First-principles data

- GdLuCu2O2S2 [P4mm]: r²SCAN number of 3p electrons per sulfur atom in filled states 4.9, VBM-referenced center of mass of the occupied S 3p partial DOS -3.91 eV
- CaAg3Li4F12 [Im-3, no. 204]: r²SCAN VBM offset between the two spin channels 0.53 eV, spin splitting between the conduction band edges 3.54 eV
- Rb6At2Cl3 [C2/m]: r2SCAN+rVV10 average volume per atom 45.9 Å³/atom
- TiAcO2N [P21, no. 4]: r²SCAN average Bader volume of Ac 20.0 Å³, average Bader volume of Ti 7.0 Å³, average Bader volume of O 12.3 Å³, average Bader volume of N 12.9 Å³
- BaCa2SbP [P4mm]: r2SCAN+rVV10 stiffness coefficient c11 62.6 GPa, stiffness coefficient c12 13.6 GPa, stiffness coefficient c13 23.5 GPa, stiffness coefficient c33 29.5 GPa, stiffness coefficient c44 7.6 GPa, stiffness coefficient c66 22.4 GPa
- AuRbSb [Imma, no. 74]: r2SCAN+rVV10 average volume per atom 32.2 Å³/atom
- BaPd3In [Imma]: r²SCAN barium electric field gradient (V_zz) 0.36 ×10²¹ V/m², asymmetry parameter of the electric field gradient at Ba 0.71, modulus of the barium nuclear quadrupole coupling e²Qq/h 2.04 MHz, highest Ba NQR frequency 1.10 MHz, indium electric field gradient (V_zz) -23.1 ×10²¹ V/m², asymmetry parameter of the electric field gradient at In 0.00
- InMgSr6 [I4/mmm, no. 139]: r²SCAN shear elastic modulus 11.2 GPa, Young's modulus E 27.6 GPa, Poisson's ratio 0.22, theoretical density 3.04 g/cm3, incompressibility K 16.7 GPa, elastic anisotropy index Aᵁ 0.58
- V3Te4 [C2/m, no. 12]: r²SCAN average partial charge on vanadium by Bader partitioning 1.13 e, average partial charge on tellurium by Bader partitioning -0.84 e
- NiN6H12O4 [C2/m, no. 12]: r2SCAN+U+rVV10 VBM offset between the two spin channels 1.08 eV, spin splitting between the conduction band edges 0.07 eV
- CaCuAgSn2 [I-4m2]: r²SCAN ρλ along the worst axis 17.5 ×10⁻¹⁶ Ω m²
- LiNbO3-type ZnGeO3 [R3c]: r2SCAN with spin–orbit coupling magnitude of the valence-band spin splitting 0.00 meV, conduction-band spin splitting 0.00 meV
- Ti5N2 [C2/c, no. 15]: r²SCAN nitrogen electric field gradient (V_zz) 0.68 ×10²¹ V/m², asymmetry parameter of the electric field gradient at N 0.42, modulus of the nitrogen nuclear quadrupole coupling e²Qq/h 0.334 MHz, highest N NQR frequency 0.286 MHz
- YLaH2Cl4 [P-6m2, no. 187]: r2SCAN+rVV10 average volume per atom 21.1 Å³/atom
- Ba3LaZnWReO12 [R3m]: r2SCAN with spin–orbit coupling SOC-corrected r2SCAN band gap 2.55 eV
- ScMnBa2O6 [Fm-3m, no. 225]: r2SCAN+U ħω_p (intraband, unscreened) 2.01 eV, energy of the lowest plasmon mode 1.05 eV, above-plasmon transparency window width 1.80 eV, solar energy absorption of an opaque layer 80 %, T_vis of a 10 nm film 91 %, absorptive part ε_2 of the interband dielectric function averaged from 800 to 2500 nm 0.80
- Sr4SnRuO8 [P4/mmm]: r²SCAN average partial charge on strontium by Bader partitioning 1.60 e, average partial charge on tin by Bader partitioning 2.59 e, average partial charge on ruthenium by Bader partitioning 1.81 e, average partial charge on oxygen by Bader partitioning -1.35 e
- GaIr5Zr2 [Pbam, no. 55]: r²SCAN Zr 4d contribution to N(E_F) in states per eV per Zr atom 0.13, Ir 5d contribution to N(E_F) in states per eV per Ir atom 0.66, Ga 4s contribution to N(E_F) in states per eV per Ga atom 0.018, Ga 4p contribution to N(E_F) in states per eV per Ga atom 0.11
- Li9NS3 [Pm-3m, no. 221]: HSE computed E_g^dir 3.49 eV, computed band gap including spin-orbit coupling 3.48 eV
- GaSc4AsTe2 [P2/m, no. 10]: r²SCAN number of 4s electrons per arsenic atom in filled states 1.6, band center ε_4s − E_F of occupied As states -11.15 eV, number of 4p electrons per arsenic atom in filled states 4.1, band center ε_4p − E_F of occupied As states -3.02 eV, number of 5s electrons per tellurium atom in filled states 1.7, band center ε_5s − E_F of occupied Te states -12.10 eV
- BaNiIrP2 [I-4m2]: r²SCAN (remark: elastically unstable) stiffness coefficient c11 161 GPa, stiffness coefficient c12 38.0 GPa, stiffness coefficient c13 64.5 GPa, stiffness coefficient c33 124 GPa, stiffness coefficient c44 35.4 GPa, stiffness coefficient c66 -2.3 GPa
- AuCuF5 [C2/c, no. 15]: r2SCAN+U+rVV10 average partial charge on copper by Bader partitioning 1.46 e, average partial charge on gold by Bader partitioning 1.57 e, average partial charge on fluorine by Bader partitioning -0.61 e
- YTi2Rh3 [P4/mmm]: r²SCAN B_0 161 GPa
- FeCuLuBaO5 [P4mm, no. 99]: HSE computed band gap 2.74 eV